{"formula": "low-density amorphous InGaZnO4 (5.24 g/cm³)", "case": "O atom (of those within 4 Å) whose 1s level changes most at an O vacancy holding one H (charge -1; with two electrons trapped on metals)", "xc": "r²SCAN ΔSCF", "remark": "not checked against measurements; a learned potential made the glass; without the cell's charged background, about 0.2 eV higher per unit of positive charge; some sites may ionize in a larger cell; some sites include a lasting rearrangement of the glass; most sites are probably less stable than at charge +1", "mean O 1s binding energy of 24 sites minus that of all O atoms in the defect-free film [eV]": -0.25, "lowest O 1s core-level shift among 24 sites, relative to the mean O 1s binding energy of the defect-free film [eV]": -1.00, "O 1s core-level binding energy shift relative to the O average in the defect-free film (maximum over 24 sites) [eV]": 0.45, "chemical shift of the O 1s binding energy with respect to its average in the defect-free film, averaged over the 3 O atoms bound to 2 Ga and 1 Zn [eV]": -0.26, "chemical shift of the O 1s binding energy with respect to its average in the defect-free film, averaged over the 3 O atoms bound to 2 In and 1 Ga [eV]": -0.20, "chemical shift of the O 1s binding energy with respect to its average in the defect-free film, averaged over the 3 O atoms bound to 1 In and 2 Ga [eV]": -0.26}